Calculated properties

With r2SCAN+rVV10, we obtain for monoclinic C₁₃H₁₉NO (space group Cc) an E_f of -0.14 eV atom⁻¹.

With r2SCAN meta-GGA, we obtain for TaMnGe (space group Pnma) an E_f of -0.34 eV atom⁻¹.

Calculations on cubic Co1 Rh1 Si1 Ti1 (space group F4̄3m) with r2SCAN meta-GGA yield an E_f of -0.79 eV atom⁻¹.

With r2SCAN meta-GGA, we obtain for AgNO3 (space group R-3c) an E_f of -0.29 eV atom⁻¹. As measured, AgNO3 (Pbca) has a formation enthalpy of -124.4 kJ/mol (298 K).

With r2SCAN meta-GGA, we obtain for trigonal Ag1 Ca1 Cu1 F6 (space group P3̄1c) an E_f of -2.42 eV atom⁻¹.

Calculations on monoclinic Ce1 Se3 Tl2 (space group C2/m) with r2SCAN+rVV10 yield an E_f of -1.18 eV atom⁻¹.

With r2SCAN meta-GGA, we obtain for orthorhombic Rh5 Ti6 W1 (space group Cmmm) an E_f of -0.71 eV atom⁻¹.

Calculations on orthorhombic Mn1 S2 (space group Pmn2₁) with r2SCAN+rVV10 yield an E_f of -0.80 eV atom⁻¹. Measurements on Mn1 S2 (Pa-3) find a formation enthalpy of -225.71 kJ/mol (298 K).

With r2SCAN+U, we obtain for rhombohedral Hf1 Mo1 O6 V2 (space group R3) an E_f of -2.68 eV atom⁻¹.

With r2SCAN+U+rVV10, we obtain for trigonal Cl6 K1 Mn1 Np1 (space group P3̄1c) an E_f of -2.09 eV atom⁻¹.

Calculations on monoclinic C3 N6 Pu2 (space group C2/m) with r2SCAN meta-GGA yield an E_f of -0.75 eV atom⁻¹.

Calculations on rhombohedral P2 Sc1 Ti1 (space group R3̄m) with r2SCAN meta-GGA yield an E_f of -1.45 eV atom⁻¹.

With r2SCAN meta-GGA, we obtain for tetragonal Hf3 Rh4 Zn1 (space group P4/mmm) an E_f of -0.86 eV atom⁻¹.

With r2SCAN meta-GGA, we obtain for hexagonal Ga1 Mg3 Y3 Zn2 (space group P6̄2m) an E_f of -0.38 eV atom⁻¹.

With r2SCAN meta-GGA, we obtain for monoclinic Np1 Rh2 S6 Tl2 (space group C2/m) an E_f of -0.93 eV atom⁻¹.

Calculations on monoclinic N1 S2 Zr8 (space group C2/m) with r2SCAN meta-GGA yield an E_f of -0.99 eV atom⁻¹.

With r2SCAN meta-GGA, we obtain for Sr2Pd2Zn3 (space group C2/m) an E_f of -0.52 eV atom⁻¹.

Calculations on Na2NiPdF8 (space group Cmmm) with r2SCAN+U yield an E_f of -2.20 eV atom⁻¹.

With r2SCAN meta-GGA, we obtain for orthorhombic Ni2 Sb1 Sn1 (space group Pmmn) an E_f of -0.25 eV atom⁻¹.

Calculations on monoclinic Cl4 F2 Rb2 Sn1 (space group C2/m) with r2SCAN+rVV10 yield an E_f of -2.21 eV atom⁻¹.

Calculations on trigonal Br6 Li1 Mn1 Rb2 (space group P3̄m1) with r2SCAN+U+rVV10 yield an E_f of -1.54 eV atom⁻¹.

With r2SCAN meta-GGA, we obtain for tetragonal F6 Li1 Pd1 Zn1 (space group P4₂nm) an E_f of -2.22 eV atom⁻¹.

With r2SCAN meta-GGA, we obtain for triclinic K₂Mg[B₆O₇(OH)₆]₂·4H₂O (space group P1̄) an E_f of -1.91 eV atom⁻¹.

With r2SCAN+rVV10, we obtain for Ac4AuI5 (space group C2/m) an E_f of -1.40 eV atom⁻¹.

Calculations on monoclinic B1 Eu1 O12 S3 (space group C2/c) with r2SCAN meta-GGA yield an E_f of -1.89 eV atom⁻¹.

Calculations on triclinic S28 Si5 Y12 (space group P1) with r2SCAN meta-GGA yield an E_f of -1.85 eV atom⁻¹.

Calculations on Cs2CuI2Br4 (space group I4/mmm) with r2SCAN+rVV10 yield an E_f of -1.05 eV atom⁻¹.

Calculations on YGa4 (space group P21/m) with r2SCAN meta-GGA yield an E_f of -0.47 eV atom⁻¹.

With r2SCAN+U, we obtain for monoclinic Br6 Np1 Rb2 Tl1 (space group P2₁/c) an E_f of -1.80 eV atom⁻¹.

With r2SCAN+rVV10, we obtain for orthorhombic Cd1 Fr1 Nd1 Se3 (space group Cmcm) an E_f of -1.58 eV atom⁻¹.

With r2SCAN meta-GGA, we obtain for monoclinic Co2 Ge4 Y3 (space group C2/m) an E_f of -0.66 eV atom⁻¹.

Calculations on tetragonal Bi1 Cr1 O6 W1 (space group P4₂nm) with r2SCAN+U yield an E_f of -1.97 eV atom⁻¹.